Calculated properties

## PbCdSeTe (P1), neutral Te interstitial, 36-atom cell
vdW-DF-C09 results
calculated widest DOS gap near the Fermi level E_F: 0.340 eV
calculated HOMO-LUMO gap: 0.340 eV

## trirutile zinc tantalate, Bi atom occupying a Ta lattice site, 1 of 8 replaced
RS-DDH results
calculated widest DOS gap near the Fermi level E_F: 3.262 eV
calculated HOMO-LUMO gap: 3.262 eV
measured: undoped ZnTa2O6 (Pbcn): band gap = 4.36 eV

## SnGe3S2Te2 (Pm), Se substituting for S (5-fold site), 1 in 8
HSE06 hybrid DFT results
calculated widest DOS gap near the Fermi level E_F: 0.720 eV
calculated HOMO-LUMO gap: 0.720 eV

## tetragonal ordered LiIn₀.₅Ga₀.₅Te₂ (I4̄, no. 82)
HSE06 hybrid DFT results
calculated widest DOS gap near the Fermi level E_F: 2.447 eV
calculated HOMO-LUMO gap: 2.447 eV